nickel gallium silicide (Ni2GaSi3) (space group C222_1, no. 20) was studied in DFT-r2SCAN, where its formation energy equals -0.3 eV per atom.
Zn2MnI6 (space group C2/m) was studied in r²SCAN+U+rVV10, where its formation energy equals -0.7 eV per atom.
sodium europium telluride (NaEu2Te3) (space group C2/c, no. 15) was studied in r²SCAN+rVV10, where its formation energy equals -1.6 eV per atom.
Within r²SCAN+rVV10, indium telluride (In2Te3) (space group C2/m, no. 12) is found to have a formation energy of -0.4 eV per atom. As measured, In2Te3 (F-43m) has a formation enthalpy of -191.7 kJ/mol, or -0.3974 eV/atom.
promethium bismuth protactinium oxide (PmBiPa2O8) (space group Pmmm, no. 47) was studied in DFT-r2SCAN, where its formation energy equals -3.4 eV per atom.
Within DFT-r2SCAN, Hf3Pt4Zn2 intermetallic (space group C2/m, no. 12) is found to have a formation energy of -0.9 eV per atom.
SrP2O6 (space group C2/c, no. 15) was studied in DFT-r2SCAN, where its formation energy equals -2.7 eV per atom. When SrP2O6 (phase not stated) is measured, the formation enthalpy is -587.5 kcal/mol (derived from vapour pressure data, Knudsen effusion).
NaPb2IO6 (space group Fm-3m) was studied in DFT-r2SCAN, where its formation energy equals -1.0 eV per atom.
strontium iridium germanide (Sr2Ir5Ge4) (space group Fmmm, no. 69) was studied in DFT-r2SCAN, where its formation energy equals -0.6 eV per atom.
Within r²SCAN+rVV10, strontium gold chromium telluride (SrAuCrTe3) (space group P2_1/m, no. 11) is found to have a formation energy of -0.8 eV per atom.
La2Rh2Zn3 intermetallic (space group C2/m, no. 12) was studied in DFT-r2SCAN, where its formation energy equals -0.6 eV per atom.
Ti2NbPt intermetallic (space group P4_2/mmc, no. 131) was studied in DFT-r2SCAN, where its formation energy equals -0.6 eV per atom.
gadolinium tantalum oxide (Gd3TaO7) (space group Pnma, no. 62) was studied in DFT-r2SCAN, where its formation energy equals -3.6 eV per atom.
Within r²SCAN+rVV10, C14H24Cl2N4O10 (space group P-1) is found to have a formation energy of -0.2 eV per atom.
Within r²SCAN+rVV10, C10H12F2O2S (space group P2_1, no. 4) is found to have a formation energy of -0.4 eV per atom.
Within DFT-r2SCAN, Cu2AuZnAl (space group P21/m) is found to have a formation energy of -0.2 eV per atom.